Computed values

Crystal & Space group & Method & Spin splitting between the valence band edges [eV] & Width of the fully spin-polarized energy window above the CBM [eV] \\
\hline
Sr$_2$Ir(OH)$_8$ & P2$_1$/c, #14 & r2SCAN meta-GGA & 0.26 & 2.62 \\
NaCoIO6 & P312 & r2SCAN meta-GGA & 0.26 & 0.91 \\
La$_7$GdO$_{12}$ & I2$_1$2$_1$2$_1$, #24 & r2SCAN meta-GGA & 0.02 & 0.02 \\
BaCuCr$_2$O$_8$ & P-1, #2 & r2SCAN+U & 0.13 & 0.76 \\
Fr$_2$PaBr$_6$ & Fm-3m, #225 & r2SCAN+rVV10 & 2.41 & 0.49 \\
Li$_2$MoBr$_6$ & R-3, #148 & r2SCAN+U+rVV10 & 0.24 & 1.69 \\
Cs2CrCl4F2 & C2/m & r2SCAN+U+rVV10 & 0.02 & 1.71 \\
Rb$_2$Pu$_3$TiO$_{12}$ & R-3, #148 & r2SCAN+U & 0.63 & 0.62 \\
C$_{34}$H$_{30}$N$_2$NiO$_{12}$ & P-1, #2 & r2SCAN+rVV10 & 0.25 & 0.02 \\
Cu$_2$Mn$_3$Ti(PO$_4$)$_6$ & P1, #1 & r2SCAN+U & 0.13 & 0.10 \\
Ba$_3$Sc$_2$PuO$_9$ & P-3m1, #164 & r2SCAN+U & 0.53 & 0.70 \\
V$_3$OF$_{11}$ & P2$_1$, #4 & r2SCAN+U+rVV10 & 0.26 & 0.09 \\